At the r2SCAN meta-GGA level, a neutral V(Li) center (site 4 of 6) in monoclinic lithium orthotantalate (P2/c, monoclinic) (48-atom simulation cell) shows a total magnetic moment per cell of 1 μB and a maximum local spin moment of 0.385 μB. At the r2SCAN meta-GGA level, Lu substituting for Sc in ScZr3Co8 (R3m) (1 in 4) shows a cell length a of 4.832 Å, a c-axis lattice parameter of 23.67 Å, a ⟨d⟩ from the doped site to its 16 NNs of 2.884 Å and a change in cell volume per atom of 0.416 %. According to r2SCAN meta-GGA, a P(N) center (next to 5 Ta) in trigonal tantalum molybdenum nitride Ta5MoN6 (P31m, trigonal) (1 in every 18 substituted) has an electronic DOS in a window of about ±0.4 eV centered on the Fermi energy of 0.292 states/eV per atom. According to SevenNet-l3i5 (machine-learned potential), a neutral C(i) center in tetragonal ScMo2Al4 intermetallic (I4/mmm, tetragonal) (28-atom supercell, elemental reference states) has an E_form of 1.3 eV. According to r2SCAN meta-GGA, an Au(Mg) center in tetragonal strontium magnesium indium germanide SrMg2InGe (I4mm, tetragonal) (1 in every 10 substituted) has a cell length a of 4.534 Å, a c-axis lattice parameter of 12.20 Å, a ⟨d⟩ from the doped site to its 8 NNs of 2.973 Å and a change in cell volume per atom of -1.654 %. According to r2SCAN meta-GGA, a Cd(Al) center (6-fold site) in monoclinic Y3Ag2Al7 intermetallic (C2/m, monoclinic) (1 in every 21 substituted) has a cell length a of 9.611 Å, a b-axis lattice constant of 5.548 Å, a c-axis lattice parameter of 9.342 Å, a ⟨d⟩ from the doped site to its 6 NNs of 2.768 Å and a change in cell volume per atom of 0.791 %. At the r2SCAN meta-GGA level, the (11-20) surface of VMoN2 (P-6m2) (8.4 Å film) shows a mean distance to the closest neighbouring atom of 2.032 Å, a slab thickness between the outermost nuclei of 6.841 Å and a shortest interatomic distance d_min of 1.924 Å. According to HSE06 hybrid DFT, a neutral Cd(Sn) center (site 2 of 2) in orthorhombic CsKCdSn intermetallic (Amm2, orthorhombic) (32-atom simulation cell) (remark: doubtful) has a computed gap between the highest occupied and lowest unoccupied levels of 0.137 eV. At the r2SCAN meta-GGA level, a Ge(Si) center (5-fold site) in orthorhombic lanthanum platinum copper silicide La2Pt4CuSi3 (C222, orthorhombic) (1 in every 9 substituted) shows a substitutional energy of 0.4 eV. At the r2SCAN meta-GGA level, a triclinic barium strontium chromium fluoride BaSr2CrF8(110) slab (P-1, triclinic) (film 3.5 angstroms in thickness) shows an E_surf of 0.4 J m⁻². At the r2SCAN meta-GGA level, a neutral C(i) center in rhombohedral hafnium titanium carbide Hf6TiC7 (R-3m, rhombohedral) (42-atom simulation cell) shows a largest displacement of a host atom of 0.438 Å. According to r2SCAN meta-GGA, Ga substituting for Ni in hcp Ni (P63/mmc) (1 in 36) has a substitutional energy of -0.9 eV. According to r²SCAN+D3(BJ)-ATM, rhombohedral hafnium zirconium nitride Hf2ZrN2 (R3m, rhombohedral) has an electronic DOS in a window of about ±0.4 eV centered on the Fermi energy of 0.569 states/eV per atom. At the r2SCAN meta-GGA level, orthorhombic RuCs2F2I3Br (Fmm2, orthorhombic) (remark: doubtful) shows a CBM effective mass of 6.31 m0. According to DFT (PBEsol), the (0001) surface of hexagonal K3Bi (P63/mmc) (21.7 Å film) has an E_surf of 0.2 J m⁻². At the HSE06 hybrid DFT level, the (100) surface of HfPt8 (I4/mmm) (12.6 Å film) shows a computed Eg of 0.0 eV.